A Ga atom (neighbours O at 1.83, 1.85 and 1.87 Å; H at 1.60 Å; nearest metal Zn at 2.89 Å; 1.6 Å from the defect) at an O vacancy holding one H (charge +1; as H on metal; the missing O was bonded to 1 In and 2 Ga; nearest metals Ga at 1.7 Å, In at 2.2 Å, Ga at 2.5 Å, Zn at 3.0 Å and Ga at 3.5 Å) in amorphous InGaZnO₄ with a low mass density of 5.53 g cm⁻³ was studied in HSE06 on r2SCAN geometries (remark: such values missed their lab check; a learned potential made the glass), where its gallium-71 quadrupolar coupling C_Q equals 13.8 MHz and its EFG asymmetry parameter η equals 0.76.